Simulation summary

## reaction Ru(CH2CHCHCH2)(PhEt)* → Ru(cyclo[C(CHCH3)CHCHCHCHCH])(CH2CHCHCH2)* + H* on Ru(10-11), PhEt: ethylbenzene
optB88-vdW//rev-vdW-DF2 results
remark: the same calculation in rev-vdW-DF2 missed its lab check; the barrier may be far too high, as the path may not begin at the reactant's lowest pose
activation energy from the adsorbed reactant: 0.81 eV
apparent activation barrier, referenced to the gas-phase reactant: -4.03 eV